- wurtzite BAs (P6_3mc, #186), biaxial ε∥ = -1.2%, (0001) plane: GW (G0W0@PBE) calculated lowest direct bandgap 3.061 eV [experiment: unstrained BAs (F-43m): smallest direct gap 4.12 eV (298 K, ellipsometry)]
- W3HfS8 (P-6m2), -1% biaxial strain in the (0001) plane: GFN1-xTB (tight binding) V/N 17.8 Å^3/atom